Computed values

Q: What does HSE06 give for Ti_Si–F_C in 4H-SiC (ground-state configuration in each charge state) (remark: its two charges lie on unlike sites or axes; not checked against measurements)?
A: The ε(+1/0) − E_VBM at ΔV/V = -1.5% (hydrostatic) is 2.048 eV, the ε(+1/0) − E_VBM at ΔV/V = +1.5% (hydrostatic) is 1.945 eV, the defect level E(+1/0) − E_v, (001) biaxial strain of -2% is 1.568 eV, the defect level E(+1/0) − E_v, (001) biaxial strain of +2% is 2.175 eV, the thermodynamic transition level (+1/0) relative to the valence band maximum, uniaxial stress along [100] giving -1% strain, energetically preferred orientation is 1.897 eV and the thermodynamic transition level (+1/0) relative to the valence band maximum, uniaxial stress along [100] giving +1% strain, energetically preferred orientation is 2.023 eV.